As1 In5 P2 Sb2(11-20) surface [R3m], 4.4 Å slab by WC → computed band gap 1.56 eV
copper indium gallium oxide Cu2InGaO4 [P-3m1] by DFT (LDA) → computed band gap 0.30 eV
Na3MnCAsO7 [P21/m] by DFT-PBEsol → formation energy -1.63 eV per atom
platinum nickel silicide PtNiSi2 [P4mm] by DFT-PBEsol → lattice constant a 3.266 Å, lattice constant c 4.847 Å, density 9.954 g/cm³, mean distance to the nearest neighbour 2.350 Å, shortest distance between two atoms 2.300 Å
Al1 In1 N1 Sb1(11-20) surface [P3m1], 3.9 Å slab by DFT-PBEsol → ionization potential 5.15 eV
La1 Nb1 O8 Si2(100) surface [I-4m2], 3.4 Å slab by DFT-PBEsol → mean distance to the nearest neighbour 1.732 Å, distance between the film's outermost nuclei 2.610 Å, shortest distance between two atoms 1.617 Å
Zr2Sn2SeS7, sheet by PET-MAD-S 1.6 (machine-learned potential) → formation energy -1.11 eV per atom
In5P3Sb2 [I-4m2], (100) surface, 6.5 Å film by DFT-PBEsol → surface energy 0.58 J/m²
Zr-Au compound Zr2Au [I4/mmm], (100) surface plane, 6.6 Å slab by DFT-r2SCAN → computed band gap 0.00 eV
Pt-Ag compound PtAg3 [Pm-3m], neutral Pt on the Ag site, supercell size: 32 atoms, chemical potential limit: Ag-rich by DFT-PBEsol → formation energy 0.15 eV
BP, sheet by DFT (LDA) → computed widest gap near the Fermi level 0.846 eV, computed gap between filled and empty levels 0.846 eV
aluminum vanadium carbide AlVC2 [R3m], (11-20) surface plane, 9.8 Å slab by DFT-PBEsol → surface energy 2.16 J/m²
orthorhombic NiGe(100) surface, 5.3 Å slab by DFT-PBEsol → work function 4.53 eV
strontium palladium oxide Sr2PdO3 [Immm] by HSE06@PBE → computed band gap 1.94 eV
Cd1 S1 Te5 Zn5 [P3m1], Cd-site In, 1/4 substitution by PBEsol+D3(BJ) (remark: doubtful: the moment doesn't fit the electron count, so bands are partly filled on this k-mesh) → computed widest gap near the Fermi level 0.300 eV, computed gap between filled and empty levels 0.000 eV
Ge1 S2 Se2 Sn1 [Pm], 2D form, 2 monolayers by r²SCAN+rVV10 → computed smallest direct gap 0.577 eV
sodium rhenium bromide Na2ReBr6, 2D form by DFT-PBE → electron affinity 5.09 eV
ordered Mg0.5Cd0.5O [P3m1] by AM05 → hole mass (harmonic mean over directions) 0.635 m_e
hcp La [P63/mmc], (0001) surface, 15.2 Å film by DFT-PBE → surface energy 0.75 J/m²
C1 Ge4 Si2 Sn3 [Cm] by MACE-MPA-0 (machine-learned potential) → formation energy 0.26 eV per atom
ordered Sn0.125Si0.875C [Cm], neutral C-site vacancy (site 8 of 8), relative to the pure elements, supercell of 32 atoms by TPSS (remark: doubtful: it includes the strain energy of another functional's geometry) → formation energy 2.50 eV
willemite-II Si3N4, neutral interstitial N, 56-atom supercell by DFT-PBEsol → largest shift of a host atom 0.916 Å
TaWN2 [P-6m2], (11-20) surface, 7.2 Å film by DFT-PBEsol → mean distance to the nearest neighbour 2.107 Å, distance between the film's outermost nuclei 5.667 Å, shortest distance between two atoms 2.020 Å
TiSnS4 [Imma], (110) surface, 10.0 Å film by DFT (LDA) → ionization potential 6.23 eV